Calculated properties

* amorphous InGaZnO4, O atom (bonded to 2 In and 1 Ga; 2.60 Å from the defect) at an O vacancy holding two H (charge 0; as two H on metals; the missing O was bonded to 3 In and 1 Zn; nearest metals Zn at 1.9 Å, In at 2.2 Å, In at 2.2 Å, In at 2.3 Å and Zn at 3.0 Å): r²SCAN (remark: such values missed their lab check; a learned potential made the glass) quadrupole coupling C_Q of ¹⁷O 3.89 MHz, field-gradient asymmetry η 0.08